DFT results

Within r2SCAN+rVV10, Ni(111) on Al-ended Nb2AlC(0001) (211 MAX structure) (remark: this method failed its lab check) is found to have an interfacial work of separation of 4.43 J/m2, an effective work of adhesion min(W_sep, 2γ_metal) of 4.43 J/m2 and a contact angle θ of 37 °.